LaHfCo10 (space group No. 47), neutral La interstitial (La_i), 24-atom cell by r2SCAN+rVV10 -> electronic density of states near the Fermi level (within about 0.4 eV) 0.906 states/eV per atom, spin polarization P close to the Fermi level -53.00 %, total magnetic moment per cell 28.61 μ_B, largest local spin magnetic moment μ_spin 1.878 μ_B
Nb2CoIrPb2 (space group No. 115) by LDA -> bulk modulus B0 173 GPa
GaAl5P6 (space group R3), neutral Al vacancy (site 2 of 3), 48-atom cell by WC (remark: doubtful: the moment doesn't fit the electron count, so bands are partly filled on this k-mesh) -> total magnetic moment per cell 2.858 μ_B, largest local spin magnetic moment μ_spin 0.199 μ_B
aluminium, (0001)-oriented slab, about 14 Å thick, with Ti for the outermost Al by LDA -> E_vac − EF 4.71 eV
TiCoNiCu (space group Pmmm), Au substituting for Ni, 1 in 8 by BEEF-vdW (remark: doubtful: it includes the strain energy of another functional's geometry) -> substitution energy E_sub 1.02 eV
Nb4VRu (space group P4/mmm) by PET-OMat-S (machine-learned potential) -> c44 26.93 GPa, Poisson's ratio (Voigt–Reuss–Hill average) 0.402, polycrystalline longitudinal sound velocity 5.322 km/s, shear sound speed (polycrystalline) 2.157 km/s, θD^el 284.0 K
alpha-TiPd (1 0 0), 9.1 Å film by GGA-PBEsol -> surface formation energy 1.99 J m⁻²
Au5Zn4Ge (space group P4/mmm) by r²SCAN -> electronic density of states near the Fermi level (within about 0.2 eV) 0.228 states/eV per atom
ordered Ga0.75Al0.25N (11-20) (space group No. 160), 7.9 Å film by optB88-vdW (remark: doubtful: it includes the strain energy of another functional's geometry) -> surface formation energy 2.24 J m⁻²
NaSrRhF6 (space group No. 149), neutral vacancy on the F sublattice (VF), 27-atom cell, from the pure elements by r²SCAN -> E_f 4.47 eV
Co7Ni2 (space group No. 162), neutral vacancy on the Ni sublattice (VNi), 27-atom cell by r2SCAN+rVV10 -> electronic density of states near the Fermi level (within about 0.4 eV) 0.906 states/eV per atom, spin polarization P close to the Fermi level -67.01 %, total magnetic moment per cell 42.35 μ_B, largest local spin magnetic moment μ_spin 2.068 μ_B
Na2LiWO3F3 (space group No. 146) by GGA-PBEsol -> electron effective mass 2.96 mₑ
YAgZrS4 (space group Imma), neutral S vacancy (next to 1 Ag, 1 Y and 2 Zr), 28-atom cell, from the pure elements by HSE06 (remark: doubtful: it includes the strain energy of another functional's geometry) -> E_f 3.55 eV
Be2HgZnTeSe3 (space group Cm) by GGA-PBEsol -> electron effective mass 0.11 mₑ
CaLa4Y (1 0 1) (space group No. 123), 10.7 Å film by HSEsol (remark: doubtful: it includes the strain energy of another functional's geometry) -> surface formation energy 0.84 J m⁻²
MgYSn2 (space group No. 139) by r²SCAN -> electronic density of states near the Fermi level (within about 0.4 eV) 0.449 states/eV per atom